DFT results

When Ag2CdMg3 (space group P4/mmm) is calculated with r²SCAN, the volume is 18.8 Å³ per atom.

We ran GFN1-xTB (tight binding) on GeSiC (space group P-3m1) (-3.6% equibiaxial strain in (0001), other strain components zero) and found that its density of states within about 0.2 eV of the Fermi level is 0.254 states/eV per atom, its energy relative to the unstrained cell is 42.84 meV/atom and its mean in-plane stress, positive in tension is -9.636 GPa.

We ran r²SCAN on In8CuAgNi2 (space group P422) and found that its volume is 19.6 Å³ per atom.

We ran DD-RSH-CAM on GeS2 (space group I-42d) (+2% biaxial strain parallel to (100)) and found that its calculated band gap is 4.50 eV. In experiments on unstrained GeS2 (amorphous), the optical gap is 3.07 eV.